At the DFT (r2SCAN) level, Zr2GaC [R3m] shows a zz component of the Ga electric-field-gradient tensor in its principal axis system of -17.2 ×10²¹ V/m², an asymmetry parameter of the electric field gradient at Ga of 0.00, an absolute value of the nuclear quadrupole coupling constant of gallium of 71.0 MHz, a Ga NQR frequency ν_NQR (highest line) of 35.5 MHz, a zz component of the C electric-field-gradient tensor in its principal axis system of 0.32 ×10²¹ V/m² and an asymmetry parameter of the electric field gradient at C of 0.00. At the r2SCAN+rVV10 level, Bi4(P2S6)3 [P21/c] shows a theoretical direct gap Eg^dir of 1.97 eV and a theoretical band gap in the presence of spin-orbit coupling of 1.56 eV.